First-principles data

Task: estimate the GGA-PBEsol result for SrLaAg₂Ge₂ in P-3m1.
Answer: bulk modulus 59 GPa

Task: estimate the HSEsol result for TiW3N4 in P-6m2.
Answer: density of states within about 0.2 eV of the Fermi level 0.277 states/eV per atom